Simulation summary

Crystal, Symmetry, Method, Result
tetragonal Au2LaSr, P4/mmm, r2SCAN meta-GGA, principal EFG component Vzz at the La site 0.46 ×10²¹ V/m²
PbCo(PO4)2, C2/m, r2SCAN+U, principal EFG component Vzz at the P site -3.14 ×10²¹ V/m²; EFG asymmetry (P) 0.01
orthorhombic Al5AuPtLa, Imm2, r2SCAN meta-GGA, principal EFG component Vzz at the Pt site 4.16 ×10²¹ V/m²; EFG asymmetry (Pt) 0.70
tetragonal IrNi2Sb, P4/mmm, r2SCAN meta-GGA, principal EFG component Vzz at the Ir site -23.0 ×10²¹ V/m²; EFG asymmetry (Ir) 0.00
orthorhombic PtFeLa2Si4, Amm2, r2SCAN meta-GGA, principal EFG component Vzz at the Pt site 2.58 ×10²¹ V/m²; EFG asymmetry (Pt) 0.53
PtGa, P213, r2SCAN meta-GGA, principal EFG component Vzz at the Pt site 1.79 ×10²¹ V/m²; EFG asymmetry (Pt) 0.00
orthorhombic Ga2AuSrGe, Imm2, r2SCAN meta-GGA, principal EFG component Vzz at the Au site -6.63 ×10²¹ V/m²; EFG asymmetry (Au) 0.87
tetragonal AlCuPt2Y, I-4m2, r2SCAN meta-GGA, principal EFG component Vzz at the Pt site -28.0 ×10²¹ V/m²; EFG asymmetry (Pt) 0.06
monoclinic Bi2AuPtSr, P2_1/m, r2SCAN+rVV10, principal EFG component Vzz at the Au site -5.35 ×10²¹ V/m²; EFG asymmetry (Au) 0.71; Au NQCC (absolute value) 70.8 MHz; highest Au NQR frequency 38.2 MHz
monoclinic IrBa3O6, C2/m, r2SCAN meta-GGA, principal EFG component Vzz at the Ir site -1.76 ×10²¹ V/m²; EFG asymmetry (Ir) 0.67; Ir NQCC (absolute value) 34.7 MHz; highest Ir NQR frequency 18.6 MHz
orthorhombic AuRhTi, Imm2, r2SCAN meta-GGA, principal EFG component Vzz at the Au site -21.2 ×10²¹ V/m²; EFG asymmetry (Au) 0.34; Au NQCC (absolute value) 280 MHz; highest Au NQR frequency 143 MHz
rhombohedral Al4PtYGe2, R-3m, r2SCAN meta-GGA, principal EFG component Vzz at the Pt site -2.58 ×10²¹ V/m²; EFG asymmetry (Pt) 0.00
hexagonal CuPtLa, P-6m2, r2SCAN meta-GGA, principal EFG component Vzz at the Pt site 22.7 ×10²¹ V/m²; EFG asymmetry (Pt) 0.00
Ba8Rh3Pt, R-3m, r2SCAN+rVV10, principal EFG component Vzz at the Pt site -9.89 ×10²¹ V/m²; EFG asymmetry (Pt) 0.00
BaCaPt2Sn2, P-3m1, r2SCAN meta-GGA, principal EFG component Vzz at the Pt site 20.3 ×10²¹ V/m²; EFG asymmetry (Pt) 0.00
tetragonal Zn5AuAg4, P4/mmm, r2SCAN meta-GGA, principal EFG component Vzz at the Au site -2.34 ×10²¹ V/m²; EFG asymmetry (Au) 0.00; Au NQCC (absolute value) 30.9 MHz; highest Au NQR frequency 15.5 MHz
Sr2AuO3, Immm, r2SCAN meta-GGA, principal EFG component Vzz at the Au site 39.4 ×10²¹ V/m²; EFG asymmetry (Au) 0.25
cubic Bi4Au3Pr3, I-43d, r2SCAN+rVV10, principal EFG component Vzz at the Au site -1.44 ×10²¹ V/m²; EFG asymmetry (Au) 0.00; Au NQCC (absolute value) 19.1 MHz; highest Au NQR frequency 9.55 MHz
CaNbVIr2, I-4m2, r2SCAN meta-GGA, principal EFG component Vzz at the Ir site -26.6 ×10²¹ V/m²; EFG asymmetry (Ir) 0.08; Ir NQCC (absolute value) 525 MHz; highest Ir NQR frequency 263 MHz
monoclinic Zn6AuNi, C2/m, r2SCAN meta-GGA, principal EFG component Vzz at the Au site 7.78 ×10²¹ V/m²; EFG asymmetry (Au) 0.86
monoclinic IrAgCsF6, C2, r2SCAN meta-GGA, principal EFG component Vzz at the Ir site -42.8 ×10²¹ V/m²; EFG asymmetry (Ir) 0.03; Ir NQCC (absolute value) 844 MHz; highest Ir NQR frequency 422 MHz
tetragonal HgLi2GeO4, I-42m, r2SCAN meta-GGA, principal EFG component Vzz at the Hg site 21.9 ×10²¹ V/m²; EFG asymmetry (Hg) 0.00
tetragonal Zn3AuSc4, P4/mmm, r2SCAN meta-GGA, principal EFG component Vzz at the Au site -10.3 ×10²¹ V/m²; EFG asymmetry (Au) 0.00; Au NQCC (absolute value) 136 MHz; highest Au NQR frequency 68.1 MHz
MgIrGa5, P4/mmm, r2SCAN meta-GGA, principal EFG component Vzz at the Ir site 10.3 ×10²¹ V/m²; EFG asymmetry (Ir) 0.00
tetragonal Bi2AuSm, P4/nmm, r2SCAN+rVV10, principal EFG component Vzz at the Au site -3.59 ×10²¹ V/m²; EFG asymmetry (Au) 0.00; Au NQCC (absolute value) 47.5 MHz; highest Au NQR frequency 23.8 MHz
orthorhombic PtPd2HgO6, Cmmm, r2SCAN meta-GGA, principal EFG component Vzz at the Hg site -22.0 ×10²¹ V/m²; EFG asymmetry (Hg) 0.62; Hg NQCC (absolute value) 206 MHz; highest Hg NQR frequency 109 MHz
V4PtGa, Cmc21, r2SCAN meta-GGA, principal EFG component Vzz at the Pt site 22.9 ×10²¹ V/m²; EFG asymmetry (Pt) 0.85
orthorhombic ZnAuZrHf, Amm2, r2SCAN meta-GGA, principal EFG component Vzz at the Au site 38.0 ×10²¹ V/m²; EFG asymmetry (Au) 0.06; Au NQCC (absolute value) 502 MHz; highest Au NQR frequency 251 MHz
tetragonal PtRh4La2Ge3, P-4m2, r2SCAN meta-GGA, principal EFG component Vzz at the Pt site -4.19 ×10²¹ V/m²; EFG asymmetry (Pt) 0.00
monoclinic GaAuCa2, P2_1/m, r2SCAN meta-GGA, principal EFG component Vzz at the Au site 19.8 ×10²¹ V/m²; EFG asymmetry (Au) 0.95; Au NQCC (absolute value) 262 MHz; highest Au NQR frequency 150 MHz
triclinic C17H19IrOS, P-1, r2SCAN+rVV10, principal EFG component Vzz at the Ir site -24.2 ×10²¹ V/m²; EFG asymmetry (Ir) 0.91; Ir NQCC (absolute value) 478 MHz; highest Ir NQR frequency 270 MHz; EFG asymmetry (O) 0.16
Au2Sb3, R-3m, r2SCAN meta-GGA, principal EFG component Vzz at the Au site 3.39 ×10²¹ V/m²; EFG asymmetry (Au) 0.00; Au NQCC (absolute value) 44.9 MHz; highest Au NQR frequency 22.4 MHz